- GaVO4 (space group Cmmm), on the lattice of AlVO4: DFT (PBE) hole effective mass m_h* harmonically averaged over directions 1.710 mₑ
- W3MoO12 (space group No. 107): DFT (PBEsol) (remark: doubtful) hole effective mass m_h* harmonically averaged over directions 1.645 mₑ
- NaLaHf2O6 (space group P4/mmm): LAK (remark: doubtful) hole effective mass m_h* harmonically averaged over directions 1.426 mₑ
- In2SeS (space group No. 31): r2SCAN meta-GGA hole effective mass m_h* harmonically averaged over directions 0.679 mₑ
- PbAl2HfO6 (space group No. 123), P = 6 GPa: RPBE (remark: doubtful) hole effective mass m_h* harmonically averaged over directions 2.252 mₑ
- HfZrSiGeTe8, sheet, +2% uniaxial strain along a shortest lattice vector, other dimensions held: r2SCAN meta-GGA hole effective mass m_h* harmonically averaged over directions 1.046 mₑ, energy relative to the unstrained structure 3.201 meV per atom, uniaxial membrane stress (negative in compression) 1.356 N/m
- lanarkite (Pb2SO5): r2SCAN meta-GGA (remark: doubtful) hole effective mass m_h* harmonically averaged over directions 1.809 mₑ
- Li2SrSnS4 (space group No. 121): DFT (PBEsol) hole effective mass m_h* harmonically averaged over directions 0.776 mₑ